layered hexagonal (held flat) GaN with Ca on 16.7% of the cation sites and Ti on 16.7% of the cation sites, clamped to the wurtzite phase's (0001) plane at 0% biaxial strain, one quasi-random Ga32Ca8Ti8N48 cell by DFT (r2SCAN) (remark: not checked against measurements) => energy relative to the wurtzite film 382.6 meV per formula unit
calcium and zirconium co-doped AlN, hexagonal BN-like polymorph with planarity enforced, 16.7% and 16.7% of cation sites respectively, clamped to the wurtzite phase's (0001) plane at +1% biaxial strain, one quasi-random Al32Ca8Zr8N48 cell by r²SCAN+rVV10 (remark: not checked against measurements) => energy relative to the wurtzite film 250.1 meV per formula unit
layered hexagonal (held flat) GaN with Gd on 33.3% of the cation sites, clamped to the wurtzite phase's (0001) plane at -2% biaxial strain, one quasi-random Ga32Gd16N48 cell by DFT (r2SCAN) (remark: not checked against measurements) => energy relative to the wurtzite film 387.4 meV per formula unit
calcium-doped ZnO, hexagonal BN-like polymorph with planarity enforced, 8.33% cation-site doping, clamped to the wurtzite phase's (0001) plane at 0% biaxial strain, one quasi-random Zn44Ca4O48 cell by DFT (LDA) (remark: not checked against measurements) => energy relative to the wurtzite film 234.8 meV per formula unit
layered hexagonal (held flat) GaN with Ca on 8.33% of the cation sites and Zr on 8.33% of the cation sites, clamped to the wurtzite phase's (0001) plane at 0% biaxial strain, one quasi-random Ga40Ca4Zr4N48 cell by DFT-PBEsol (remark: not checked against measurements) => energy relative to the wurtzite film 409.7 meV per formula unit
calcium and titanium co-doped AlN, hexagonal BN-like polymorph with planarity enforced, 8.33% and 8.33% of cation sites respectively, clamped to the wurtzite phase's (0001) plane at 0% biaxial strain, one quasi-random Al40Ca4Ti4N48 cell by DFT (r2SCAN) (remark: not checked against measurements) => energy relative to the wurtzite film 373.1 meV per formula unit